Simulation summary

| compound | space group | case | functional | remark | result |
|---|---|---|---|---|---|
| WPt2Co | Cmcm | - | MACE-MPA-0 (machine-learned potential) | - | shear modulus (Hill average) 121.8 GPa; Young's modulus (Hill average) 320.9 GPa; Poisson's ratio (Hill average) 0.318; longitudinal speed of sound in a polycrystal 4.976 km/s; transverse speed of sound in a polycrystal 2.573 km/s; elastic Debye temperature 353.4 K |
| RuAs4 | C222_1 | - | LDA | - | shear modulus (Hill average) 78.17 GPa; Young's modulus (Hill average) 195.3 GPa; Poisson's ratio (Hill average) 0.249; longitudinal speed of sound in a polycrystal 5.664 km/s; transverse speed of sound in a polycrystal 3.274 km/s |
| Ge6SnSSe6 | R3m | - | r2SCAN | - | shear modulus (Hill average) 19.59 GPa; Young's modulus (Hill average) 48.39 GPa; elastic constant C11 91.48 GPa; elastic constant C12 27.56 GPa; elastic constant C13 23.19 GPa |
| RhAgF6 | R-3 | - | SevenNet-0 (machine-learned potential) | doubtful: it relaxed to a cell whose proportions differ from the given one's by over 8% | shear modulus (Hill average) 6.96 GPa; Young's modulus (Hill average) 17.83 GPa; elastic constant C11 20.00 GPa; elastic constant C12 5.29 GPa; elastic constant C13 13.02 GPa; elastic constant C33 27.18 GPa |
| Na2MoF6 | P-31m | - | PET-OMat-S (machine-learned potential) | - | shear modulus (Hill average) 21.80 GPa; Young's modulus (Hill average) 56.01 GPa; elastic constant C11 65.79 GPa; elastic constant C12 24.62 GPa; elastic constant C13 35.63 GPa; elastic constant C33 68.87 GPa |
| Ti2CoAl3 | R-3m | - | SevenNet-l3i5 (machine-learned potential) | - | shear modulus (Hill average) 68.38 GPa; Young's modulus (Hill average) 174.6 GPa; elastic constant C11 222.0 GPa; elastic constant C12 87.42 GPa; elastic constant C13 82.26 GPa; elastic constant C33 225.2 GPa |
| RbKHfCl6 | I-4 | - | PBEsol | - | shear modulus (Hill average) 4.37 GPa; Young's modulus (Hill average) 11.56 GPa; elastic constant C11 19.64 GPa; elastic constant C12 5.40 GPa; elastic constant C13 7.84 GPa |
| AuBiTe | C2/c | - | r2SCAN | - | shear modulus (Hill average) 18.08 GPa; Young's modulus (Hill average) 45.36 GPa; Poisson's ratio (Hill average) 0.254; longitudinal speed of sound in a polycrystal 2.341 km/s; transverse speed of sound in a polycrystal 1.344 km/s |
| ordered Sn0.5Ge0.125Si0.375 | Cm | - | SevenNet-0 (machine-learned potential) | - | shear modulus (Hill average) 13.65 GPa; Young's modulus (Hill average) 37.54 GPa; Poisson's ratio (Hill average) 0.375; Vickers hardness (empirical estimate) 2.062 GPa; longitudinal speed of sound in a polycrystal 3.818 km/s; transverse speed of sound in a polycrystal 1.709 km/s |
| HgInPSe | R3m | - | r2SCAN | - | shear modulus (Hill average) 23.40 GPa; Young's modulus (Hill average) 61.95 GPa; elastic constant C11 92.23 GPa; elastic constant C12 38.93 GPa; elastic constant C13 38.60 GPa |
| HfAu4Zn | F-43m | at the lattice parameters of HfCu4Zn | PET-OMat-S (machine-learned potential) | - | shear modulus (Hill average) 125.2 GPa; Young's modulus (Hill average) 350.1 GPa; elastic constant C11 663.1 GPa; elastic constant C12 525.7 GPa; elastic constant C44 187.1 GPa; Poisson's ratio (Hill average) 0.398 |
| Be2CuInTe4 | I-42m | - | SevenNet-l3i5 (machine-learned potential) | - | shear modulus (Hill average) 19.99 GPa; Young's modulus (Hill average) 52.31 GPa; elastic constant C11 62.78 GPa; elastic constant C12 37.98 GPa; elastic constant C13 35.89 GPa; elastic constant C33 64.61 GPa |